First-principles data

Task: estimate the r2SCAN result for HfCu3 (space group Pmmn).
Answer: crystal density 11.05 g/cc, energy relative to competing phases 35 meV per atom, cohesive energy (E$_{coh}$) 4.65 eV/atom and electronic DOS g(E$_F$) 0.49 per eV per atom

Task: estimate the r2SCAN result for a (10-13)-oriented Pt$_3$NiLi$_2$ surface (space group P-62m, #189).
Answer: γ$_{surf}$ 1.54 J m-2